Simulation summary

Within HSE06 on r2SCAN geometries, an O atom (bonded to 3 In at 2.03 to 2.22 Å) in amorphous indium gallium zinc oxide with an atomic ratio of In:Ga:Zn = 5:1:6 (defect-free, quenched sample 5) (remark: such values missed their lab check; a learned potential made the glass) is found to have an electric quadrupole coupling constant C_Q of the O-17 nucleus of 4.84 MHz.

Within LAK on r2SCAN geometries, an O atom (bonded to 1 Ga and 3 Zn; 3.46 Å from the defect) at interstitial H (charge -1; as H on metal; nearest metals Zn at 1.7 Å, Ga at 1.8 Å, Zn at 2.6 Å, Ga at 2.7 Å and Zn at 2.7 Å) in amorphous Ga-Zn oxide (Ga:Zn = 1:1) (remark: such values missed their lab check; a learned potential made the glass; usually not the lowest form at this charge; the sign means little, as η is near 1) is found to have an electric quadrupole coupling constant C_Q of the O-17 nucleus of -2.70 MHz.

An O atom (bonded to 2 In and 2 Zn; 2.71 Å from the defect) at an O vacancy holding two H (charge 0; as two H on metals; the missing O was bonded to 3 In and 1 Zn; nearest metals In at 2.0 Å, In at 2.1 Å, In at 2.4 Å, Zn at 2.7 Å and In at 3.3 Å) in amorphous In-Zn-O with In:Zn = 2:1 was studied in r²SCAN (remark: such values missed their lab check; a learned potential made the glass), where its electric quadrupole coupling constant C_Q of the O-17 nucleus equals -2.10 MHz and its quadrupolar asymmetry parameter ηQ equals 0.55.

An O atom (bonded to 1 In and 2 Ga; 3.50 Å from the defect) at an O vacancy (charge +2; the missing O was bonded to 1 In and 2 Ga; nearest metals In at 2.4 Å, Ga at 2.5 Å, Ga at 2.6 Å, Ga at 2.8 Å and Ga at 3.2 Å) in amorphous In-Ga-O with In:Ga = 1:2 was studied in r²SCAN (remark: such values missed their lab check; a learned potential made the glass; includes a lasting rearrangement of the glass), where its electric quadrupole coupling constant C_Q of the O-17 nucleus equals 4.83 MHz and its quadrupolar asymmetry parameter ηQ equals 0.86.

Within HSE06 on r2SCAN geometries, an O atom (bonded to 3 In; 3.75 Å from the defect) at interstitial H (charge -1; as a hydroxyl; nearest metals In at 2.3 Å, In at 2.4 Å, In at 2.7 Å, In at 2.9 Å and In at 2.9 Å) in amorphous In-Ga oxide (In:Ga = 3:1) (remark: such values missed their lab check; a learned potential made the glass; metals trap two of the electrons, and in HSE06 such forms are almost never as stable as charge +1) is found to have an electric quadrupole coupling constant C_Q of the O-17 nucleus of 5.37 MHz.

Within HSE06 on r2SCAN geometries, an O atom (bonded to 1 In, 1 Ga and 1 Zn at 1.81 to 2.13 Å) in amorphous indium gallium zinc oxide with an atomic ratio of In:Ga:Zn = 2:3:1 (defect-free, quenched sample 7) (remark: such values missed their lab check; a learned potential made the glass) is found to have an electric quadrupole coupling constant C_Q of the O-17 nucleus of 5.65 MHz.

An O atom (bonded to 1 Ga and 2 Zn; to 1 Ga and 3 Zn without the defect; 2.10 Å from the defect) at an O vacancy (charge +2; the missing O was bonded to 1 Ga and 2 Zn; nearest metals Zn at 2.3 Å, Zn at 2.4 Å, Zn at 2.9 Å, Ga at 3.0 Å and Ga at 3.1 Å) in amorphous indium gallium zinc oxide with an atomic ratio of In:Ga:Zn = 1:3:6 was studied in HSE06 on r2SCAN geometries (remark: such values missed their lab check; a learned potential made the glass; includes a lasting rearrangement of the glass), where its electric quadrupole coupling constant C_Q of the O-17 nucleus equals -4.88 MHz.

Within HSE06 on r2SCAN geometries, an O atom (bonded to 3 In at 2.02 to 2.22 Å) in amorphous In-Ga oxide (In:Ga = 1:1) (defect-free, quenched sample 5) (remark: such values missed their lab check; a learned potential made the glass) is found to have an electric quadrupole coupling constant C_Q of the O-17 nucleus of 3.53 MHz.